Simulation summary

Q: What does r2SCAN give for Sc₂CuAl₃ (space group Cm, No. 8) (on the lattice of Y2CuAl3)?
A: The electron-phonon interaction constant lambda is 0.607 and the electronic mean free path at room temperature is 3.239 nm.

Q: What does HSE06 give for BaGa (space group R3̄m, No. 166) (+3% uniaxial strain along [11-20])?
A: The calculated energy band gap is 0.00 eV.